{"formula": "Sb", "sg": "I41/amd", "xc": "r2SCAN+rVV10", "colour CIELAB (L*)": 95, "colour CIELAB (a*)": 0.00, "colour CIELAB (b*)": 3, "colour CIELAB (C*)": 3}
{"formula": "Nb5Ir4Ga", "sg": "P4/mmm", "xc": "r²SCAN", "permittivity at 633 nm (ε1)": 13, "permittivity at 633 nm (ε2)": 28}
{"formula": "TaNb4C5", "sg": "Immm", "xc": "r²SCAN", "permittivity at 633 nm (ε1)": -3.5, "permittivity at 633 nm (ε2)": 9.7}
{"formula": "SrZnIn3", "sg": "Cmcm", "xc": "r²SCAN", "quadrupole coupling size (Zn) [MHz]": 7.45, "highest NQR line (Zn) [MHz]": 2.23}